* intermetallic Y2Au2In (space group P4/mbm), r2SCAN structure: r2SCAN + spin-orbit coupling + Boltzmann transport with a constant relaxation time (remark: the same calculation in r2SCAN missed its lab check on Hall coefficients for a constant mean free path; the mean Hall coefficient's sign depends on the scattering that is assumed; so anisotropic that a polycrystal's value can lie far from the mean) ordinary weak-field Hall coefficient at 295 K (negative if electron-like) (field along a) -0.908 ×10⁻¹⁰ m³/C, ordinary weak-field Hall coefficient at 295 K (negative if electron-like) (field along c) -6.47 ×10⁻¹⁰ m³/C, ordinary weak-field Hall coefficient at 295 K (negative if electron-like) (averaged over directions) -2.76 ×10⁻¹⁰ m³/C
* Si(100)-(2×1) with the dangling bond of each dimer atom saturated by H, band of the rock of CH3 bonded to C (mixed with the rock of CH2 bonded to C and N; the highest in wavenumber of 4 such; one mode per cell) at the reacting site after the step Si-H* + Hf(NEtMe)4 → Si-Hf(NEtMe)3* + HNEtMe, 1.2 nm² cell: r2SCAN+rVV10 (remark: not checked against measurements; this method's intensities are noisy on Si and Ge, and weak ones by twofold or more; the product may have lower forms) infrared intensity (per cell, field normal to the surface) 1.9 km/mol
* lead niobium sulfide PbNbS2 (space group P6_3/mmc), r2SCAN structure: r2SCAN + Boltzmann transport with a constant mean free path (remark: not checked against measurements) transverse orbital magnetoresistance Δρ/ρ (averaged over three axes, with field times mean free path at 100 T nm) 1.1 %, transverse orbital magnetoresistance Δρ/ρ (averaged over three axes, with field times mean free path at 1000 T nm) 18 %, longitudinal orbital magnetoresistance Δρ/ρ (averaged over three axes, with field times mean free path at 100 T nm) 0.53 %, longitudinal orbital magnetoresistance Δρ/ρ (averaged over three axes, with field times mean free path at 1000 T nm) 5.1 %
* low-density non-crystalline InGaZnO4 (mass density 4.75 g/cm³), H atom (neighbours In at 1.78 Å (which has 4 O), Zn at 1.81 Å (3 O); nearest O at 2.40 and 2.72 Å) at an O vacancy holding one H (charge +1; as H on metal; the missing O was bonded to 1 In, 1 Ga and 1 Zn; nearest metals Zn at 1.8 Å, Ga at 2.2 Å, In at 2.2 Å, Ga at 3.2 Å and Zn at 3.7 Å): DFT-r2SCAN (remark: such values missed their lab check, which had only other elements; a learned potential made the glass) quadrupole coupling C_Q of ²H 0.047 MHz, field-gradient asymmetry η 0.66
* gas-phase dissociative electron attachment e⁻ + GaMe2(NMe2) → GaMe2 + NMe2⁻: ωB97M-V//ωB97X-D3(BJ) (remark: not checked against measurements) thermochemical threshold energy at 0 K 2.93 eV
* dissociation of adsorbed SiClF3 into SiF3* and Cl* on Si-terminated Mo5Si3(110): harmonic transition-state theory on optB88-vdW//rev-vdW-DF2 (remark: the same calculation in rev-vdW-DF2 missed its lab check on barriers) log10 of the forward rate constant in s⁻¹ (200 °C) 6.3, log10 of the forward rate constant in s⁻¹ (300 °C) 7.2, log10 of the forward rate constant in s⁻¹ (400 °C) 7.9, log10 of the backward rate constant in s⁻¹ (300 °C, per site at unit coverages) -3.8, log10 of the reaction probability per collision from the gas (300 °C) -5.6
* 3C-CSi (space group F-43m), point defect Ni_Si, net spin 2 μB at charge 0 and 3 μB at charge -1: HISS + one-dimensional multiphonon theory with HSE06 coupling (remark: other routes probably dominate; such values missed their lab check badly, and real capture can be far faster) direct multiphonon capture cross-section at 300 K (electron capture at charge 0) 3.9e-23 cm²
* the gas-phase reaction W(C2Me2)(CO)5 → W(C2Me2)(CO)4 + CO, C2Me2: 2-butyne: a collision-limit estimate on ωB97M(2)//PBE0-D3(BJ) (remark: not checked against measurements) log10 of an upper bound on the high-pressure rate constant in s⁻¹ (200 °C) 8.5, log10 of an upper bound on the high-pressure rate constant in s⁻¹ (300 °C) 10.0, log10 of an upper bound on the high-pressure rate constant in s⁻¹ (400 °C) 11.0